a 3-atom W cluster on graphene, unreacted with the surface
functional: rev-vdW-DF2
remark: the same calculation in r2SCAN+rVV10 missed its lab check
energy of the heaped or upright form less the flat-lying form: -0.17 eV

monoclinic hafnium oxide, Sn–Si defect pair (Sn_Hf–Si_Hf), charge +1, spin 1/2, about C1 symmetry, nucleus: O with 1 O at 2.14 Å and 3 Hf at 2.14 to 2.18 Å, with the most spin
functional: r2SCAN on HSE06 geometries
quadrupole coupling eQVzz/h of ¹⁷O: -8.01 MHz
net spin on the atom (in its Voronoi cell): 0.565 electrons

aqueous equilibrium [Hf(C2H3O2)(OH)(H2O)4]²⁺ + H2O ⇌ [Hf(C2H3O2)(OH)2(H2O)4]⁺ + H⁺, ligand, in any protonation state: acetate
functional: ωB97M-V/SMD//B3LYP-D4 with no outer waters and a literature proton hydration energy
remark: this method missed its lab check; the method's mean absolute error on like measurements is 4.1 log units
pKa at 25 °C: 0.3
standard Gibbs energy of reaction at 25 °C: 1.5 kJ/mol

amorphous In-Ga-Zn oxide (In:Ga:Zn = 1:3:6), O atom (bonded to 1 Ga and 2 Zn; 2.46 Å from the defect) at an O vacancy holding one H (charge +1; as H on metal; the missing O was bonded to 2 Ga and 2 Zn; nearest metals Zn at 1.8 Å, Ga at 1.9 Å, Ga at 2.4 Å, Zn at 2.4 Å and Ga at 3.5 Å)
functional: LAK on r2SCAN geometries
remark: such values missed their lab check; a learned potential made the glass
quadrupole coupling C_Q of ¹⁷O: 3.55 MHz